crystal & space group & theory & real part of the dielectric function at 633 nm & Im(ε) at 633 nm \\
\hline
Zr5Sb4 & P63/mcm & r2SCAN & -2.9 & 15 \\